First-principles data

| Compound | Symmetry | Case | Functional | Result |
|---|---|---|---|---|
| intermetallic CaMgPt₂Al | #119 | - | PBEsol | incompressibility 97 GPa |
| HfSnO₄ (hafnium tin oxide) | #113 | - | LMBJ | calculated bandgap 4.71 eV |
| Ba2Ag3Ga | Pmm2 | - | optB88-vdW | density of states N(E) averaged over approximately EF ± 0.2 eV 0.605 states/eV per atom |
| In₄P₂NSb | #25 | - | PET-OMAD-S (machine-learned potential) | speed of sound (longitudinal, polycrystalline) 4.258 km/s; aggregate shear-wave velocity VS 2.235 km/s; Debye characteristic temperature from elastic data 257.2 K |
| intermetallic Pd₇Cd | #225 | - | optB86b-vdW | calculated bandgap 0.00 eV |
| MnFeAl2 | Fm-3m | - | r2SCAN | length of lattice vector a 5.959 Å; density 5.173 g cm⁻³; nearest-neighbor distance averaged over all atoms 2.580 Å |
| intermetallic MgZr₂Rh₃ | #123 | on the lattice of MgTi2Rh3 | r2SCAN | electron-phonon resistivity at 300 K 36.0 μΩ·cm |
| Sc2ZrTiCu8 | I4/mmm | on the lattice of Sc2ZrTiAg8 | HSE06 | magnetization M 0.11 μ_B/atom |